DFT results

low-density amorphous InGaZnO4 (5.24 g/cm³), Ga atom (bonded to 4 O; 3.60 Å from the defect) at interstitial H (charge -1; as H on metal; nearest metals Zn at 1.6 Å, Zn at 1.7 Å, In at 3.3 Å, Zn at 3.4 Å and Zn at 3.4 Å) by LAK on r²SCAN geometries (remark: such values missed their lab check; a learned potential made the glass; usually not the lowest form at this charge) → ⁷¹Ga quadrupole coupling C_Q (eQV_zz/h) 20.3 MHz
CHC(O)O* + O* -> CC(O)O* + OH* on Mo (321) by optB88-vdW//rev-vdW-DF2 (remark: the same calculation in rev-vdW-DF2 missed its lab check) → ΔE‡ from the separately adsorbed reactants 1.18 eV